{"compound": "F on O's site in amorphous Ga-Zn oxide (Ga:Zn = 1:2)", "system": "at an O site originally bonded to Zn at 1.90 Å, Zn at 1.92 Å, Zn at 1.95 Å, Zn at 2.04 Å", "method": "HISS", "remark": "a learned potential made the glass; not checked against measurements; one site in one model", "Fermi level, counted upwards from the conduction band minimum, at which the ion takes two electrons and parts into a neutral O vacancy and a distant ion (charge +1) [eV]": -0.12}
{"compound": "TiF₄ on CH₃-covered, Al-terminated Al₃Ti(110) (CH₃ coverage 7.1 nm⁻²)", "system": "slab area 1.4 × 10⁻¹⁴ cm² per cell", "method": "RPBE//rev-vdW-DF2", "remark": "the layer has a lower arrangement that the search missed; the search may have missed a lower arrangement of the layer; the layer is metastable; a rough estimate, and no saddle", "E_pen through the adlayer (relative to the gas phase) [eV]": 1.91}